KFeP (P4/nmm) (at 1.5 gigapascals) was studied in hybrid DFT (HSE06), where its density of states within about 0.2 eV of the Fermi level equals 0.244 states/eV per atom.

FeNiHf2O6 (R3) was studied in SCAN+rVV10, where its volume equals 11.2 Å³ per atom.

LiSeAsS (Cm) (-0.5% equibiaxial strain in (100)) was studied in PET-OMat-S (machine-learned potential), where its volume equals 20.8 Å³ per atom.

Within DFT (LDA), Ca3Cu2O4Cl2 (I4/mmm) is found to have a density of states within about 0.4 eV of the Fermi level of 0.147 states/eV per atom.